Simulation summary

| formula | space group | system | method | remark | initial-state ΔE_B(In 3d), defective minus perfect crystal, for a single atom 2.2 Å from the defect centre (lower signed value of 2 site types there) [eV] | indium 3d initial-state chemical shift in binding energy, referenced to the perfect lattice and averaged over the 2 atoms in the higher-valued of 2 distinct sets lying 2.2 Å from the centre of the defect [eV] | initial-state shift in In 3d core-electron binding energy (ΔCEBE) from its perfect-crystal value, for a single atom 2.9 Å from the defect center [eV] | initial-state shift in In 3d core-electron binding energy (ΔCEBE) from its perfect-crystal value, for a single atom 3.3 Å from the defect center [eV] | In 3d core-electron binding energy shift ΔCEBE referenced to defect-free bulk (initial-state model, mean of 2 atoms at a distance of 3.4 Å from the defect centre) [eV] |
|---|---|---|---|---|---|---|---|---|---|
| bixbyite In2O3 | Ia-3 | C on O's site next to interstitial H, charge -1 | r²SCAN | such values missed their lab check, which had only other elements | -0.64 | -0.49 | -0.23 | -0.39 | -0.27 |